- cubic SrRuO3 in Pm-3m: DFT (r2SCAN) first-step gravimetric O2 capacity 2.7 %
- tulameenite (FePt2Cu), species: O2, start: crystal: DFT (r2SCAN) first-step gravimetric O2 capacity 3.1 %
- I-copper tungsten sulfide: DFT (r2SCAN) first-step gravimetric O2 capacity 10.9 %
- Mo5 S16 in P1: r2SCAN+rVV10 first-step gravimetric O2 capacity 32.2 %